First-principles data

Formula	Symmetry	System	Method	Remark	Result
monoclinic As5BiY6	C2/m, No. 12	-	r²SCAN	-	DOS near E_F (about ±0.4 eV) 0.101 states/eV per atom
rhombohedral Al7CuPt4	R3m, No. 160	neutral Pt vacancy (V_Pt) (site 3 of 4), supercell size: 48 atoms, reference: pure elements	BEEF-vdW	doubtful: it includes the strain energy of another functional's geometry	E_form 2.98 eV
orthorhombic lithium orthoniobate (Li3NbO4)	Pmn21, No. 31	-	HSE	-	calculated lowest direct band-gap energy E_dir 7.277 eV
orthorhombic magnesium telluride (MgTe)	Pmmn, No. 59	(0 1 0)-oriented surface, 21.0 Å thick film	LAK	doubtful: it includes the strain energy of another functional's geometry	E_surf 0.28 J/m²
rhombohedral H8HfSe4Zr3	R3m, No. 160	-	AM05	-	formation energy per atom -0.82 eV atom⁻¹
CdGe2O5	P-1	-	HSE	-	calculated lowest direct band-gap energy E_dir 3.751 eV
CaMgS2	Cmcm	(001) surface, 8.2 Å film	PBEsol+D3(BJ)	-	electron affinity 2.12 eV
Hf4RhZn	P4/mmm	Nb substituting for Hf (13-fold site), 1 in 16	OFR2	-	DOS near E_F (about ±0.4 eV) 0.647 states/eV per atom